DFT results

r2SCAN predicts that Ti3Cu4In [P4/mmm] has a mean Bader basin volume (Ti) of 11.2 Å³, a mean Bader basin volume (Cu) of 16.5 Å³ and a mean Bader basin volume (In) of 17.8 Å³.
r2SCAN gives Sr4Pd3Zn [#25] a formation energy of -0.53 eV per atom.